Calculated properties

When PbRh2(SeO3)4 (P1) is calculated with r2SCAN, the cell volume per atom is 14.1 A^3/atom.

We ran r2SCAN on La4Au3Zn (Pmm2) and found that its cell volume per atom is 27.7 A^3/atom.

We ran r2SCAN on Sr2CaPd6Pt3 (R-3m) and found that its cell volume per atom is 19.0 A^3/atom.

We ran r2SCAN on Ca2Au3Al4Si2 (Cmmm) and found that its cell volume per atom is 19.5 A^3/atom.

We ran r2SCAN+rVV10 on K2CaCu2Se4 (C2/m) and found that its cell volume per atom is 24.7 A^3/atom.

We ran r2SCAN on MgZr2Ga (P4/mmm) and found that its cell volume per atom is 20.0 A^3/atom.

When NiTi2S4 (Cm) is calculated with r2SCAN, the cell volume per atom is 17.1 A^3/atom.

We ran r2SCAN+rVV10 on C8H10CuNS (R3) and found that its cell volume per atom is 9.8 A^3/atom.